crystal  symmetry  case  theory  remark  result
Hf4GeC2P (11-20) surface  P-6m2  film 8.3 angstroms in thickness  PBEsol  -  average DOS within approximately ±0.2 eV of the Fermi level 0.356 states/eV per atom
BaAg5Zn2  Immm  -  r2SCAN+rVV10  -  average DOS within approximately ±0.2 eV of the Fermi level 0.403 states/eV per atom
ZrTi2WN2 (010) surface  Amm2  film 10.4 angstroms in thickness  r2SCAN  -  average DOS within approximately ±0.2 eV of the Fermi level 0.672 states/eV per atom
Zr2ZnAl  -  (100)-oriented film, t_film ≈ 11 Å, surface ∥ parent {110}_tet  vdW-DF2  -  average DOS within approximately ±0.2 eV of the Fermi level 0.995 states/eV per atom
NiB (110) surface  Pnma  film 7.8 angstroms in thickness  PBEsol  -  average DOS within approximately ±0.2 eV of the Fermi level 0.396 states/eV per atom
CuGaGe  F-43m  -  HISS+SOC  -  average DOS within approximately ±0.2 eV of the Fermi level 0.261 states/eV per atom; Fermi velocity averaged over the Fermi surface 12.97 10⁵ m/s
SrIrCuZn (11-20) surface  R3m  film 8.6 angstroms in thickness  optB88-vdW  -  average DOS within approximately ±0.2 eV of the Fermi level 0.496 states/eV per atom
MoCoGa  I4mm  (100) surface, 11.0 Å film  vdW-DF2  -  average DOS within approximately ±0.2 eV of the Fermi level 0.912 states/eV per atom; spin polarisation near the Fermi level -9.17 %; highest spin magnetic moment among all atomic sites 1.003 μ_B
L21 ZrCo2Al  -  -  HSE06  -  average DOS within approximately ±0.2 eV of the Fermi level 0.369 states/eV per atom; spin polarisation near the Fermi level 32.71 %; highest spin magnetic moment among all atomic sites 1.067 μ_B
Nb2RhAu2  Immm  (010) surface, 8.0 Å film  PBEsol  -  average DOS within approximately ±0.2 eV of the Fermi level 0.930 states/eV per atom
AgCu3 (110) surface  P4/mmm  film 7.6 angstroms in thickness  HSE06  doubtful  average DOS within approximately ±0.2 eV of the Fermi level 0.190 states/eV per atom
MgIr8 (110) surface  I4/mmm  film 11.5 angstroms in thickness  HSEsol  -  average DOS within approximately ±0.2 eV of the Fermi level 0.773 states/eV per atom
LaAu2Ag2  I4/mmm  -  r2SCAN  -  average DOS within approximately ±0.2 eV of the Fermi level 0.391 states/eV per atom
Mn5Ga6 (001) surface  Immm  film 11.8 angstroms in thickness  r2SCAN  -  average DOS within approximately ±0.2 eV of the Fermi level 0.506 states/eV per atom; spin polarisation near the Fermi level -31.60 %; highest spin magnetic moment among all atomic sites 3.991 μ_B
LaCoIrGe2  I-4m2  (100) surface, 8.2 Å film  PBEsol  -  average DOS within approximately ±0.2 eV of the Fermi level 0.656 states/eV per atom
La3NiSi3 (010) surface  Imm2  film 6.5 angstroms in thickness  PBEsol  -  average DOS within approximately ±0.2 eV of the Fermi level 1.197 states/eV per atom